With WC, we obtain for orthorhombic La$_{3}$Cu [No. 63] a density of states N(E) averaged over approximately E$_{F}$ ± 0.2 eV of 1.190 states/eV per atom.

With SOGGA, we obtain for rhombohedral La$_{3}$Se$_{4}$ [No. 166] a density of states N(E) averaged over approximately E$_{F}$ ± 0.2 eV of 0.336 states/eV per atom.

With HSE12s, we obtain for rhombohedral Mo$_{2}$CrMn$_{3}$ [No. 166] a density of states N(E) averaged over approximately E$_{F}$ ± 0.2 eV of 0.792 states/eV per atom.

With rev-vdW-DF2, we obtain for Ba2AuAg3Ge4 [P-4m2] a density of states N(E) averaged over approximately E$_{F}$ ± 0.2 eV of 0.503 states/eV per atom.